First-principles data

formula  symmetry  case  theory  remark  result
GaAlS3  Cmc21  sheet, 1 layer  r2SCAN  -  direction-averaged hole mass m_h (harmonic mean) 2.934 m_0
cubic ZnCoRhTi  F4̄3m, #216  -  PET-OMat-S (machine-learned potential)  without LO-TO splitting  highest-frequency Γ mode without LO–TO splitting 233 1/cm
tetragonal Al₂AgMn  P4/mmm, #123  -  HSE06  -  DOS near E_F (about ±0.2 eV) 0.221 states/eV per atom; spin polarization P close to the Fermi level -13.68 %; largest on-site spin moment 3.603 μ_B
tetragonal RhPtLaGe₂ (100) surface  P4/nmm, #129  8.5 Å film  PBEsol  -  E_vac − E_F 4.09 eV
ZrNiB4  Cmmm  Pt substituting for Ni, 1 in 4  HSE06  -  substitution energy E_sub 0.81 eV
hexagonal Al₂GaLa₂Ge  P6̄m2, #187  -  PBEsol  -  C33 99.17 GPa; C44 64.93 GPa; ν (Hill average) 0.201; polycrystalline longitudinal elastic wave velocity v_l 5.135 km/s; transverse wave speed c_T in a polycrystalline solid 3.142 km/s; θ_D from elastic constants 361.8 K
NiO2F  C2221  -  r2SCAN+rVV10  -  DOS near E_F (about ±0.4 eV) 0.474 states/eV per atom
monoclinic Sn₂Cd₂AsSb₃  C2, #5  neutral Cd on the As site (Cd_As), 32-atom cell  HSE06  -  computed occupied-unoccupied gap 0.000 eV